First-principles data

We ran r²SCAN on hexagonal Ag₃Al (space group P6₃/mmc, hexagonal) and found that its bulk modulus K is 109 GPa.

We ran r2SCAN+rVV10 on CaNb6Sn6 (space group P6/mmm) and found that its bulk modulus K is 121 GPa.

We ran r²SCAN on AgAlGeO4 (space group R3c) and found that its bulk modulus K is 53 GPa.

We ran r²SCAN on ZrNbP (space group Pnma) and found that its bulk modulus K is 180 GPa.

We ran r2SCAN+U on Bi2FeGaO6 (space group P1) and found that its bulk modulus K is 82 GPa.

We ran r²SCAN on monoclinic Ti₉SnO₂₀ (space group C2/m, monoclinic) and found that its bulk modulus K is 202 GPa.

We ran GGA-PBEsol on cubic La₃ZrO (space group Pm3̄m, cubic) and found that its bulk modulus K is 69 GPa.

We ran r²SCAN on orthorhombic Li₂GeTe₃ (space group Cmc2₁, orthorhombic) and found that its bulk modulus K is 23 GPa.